{"formula": "Si-I", "case": "C_i–Sb_Si, charge +2, spin 1/2, about Cs symmetry, nucleus: Sb with 4 Si at 2.57 to 2.68 Å, part of the defect, 3.86 Å from the atom with the most spin", "xc": "PBEsol on HSE06 geometries", "remark": "another electronic state than HSE06's", "e²qQ/h for ¹²¹Sb [MHz]": -42.0, "integrated spin magnetization in the atom's Voronoi volume [electrons]": 0.001}
{"formula": "Ga1 In1 O4 Zn1", "sg": "#10", "case": "point defect Sb_Ga, Ga and Zn ordered in rows, charge +1, spin 1/2, about Cs symmetry, nucleus: Sb with 5 O at 1.94 to 2.15 Å, part of the defect and with the most spin", "xc": "DD-PBE0 on HSE06 geometries", "remark": "this charge is never the stable one", "e²qQ/h for ¹²¹Sb [MHz]": 104, "integrated spin magnetization in the atom's Voronoi volume [electrons]": 0.292}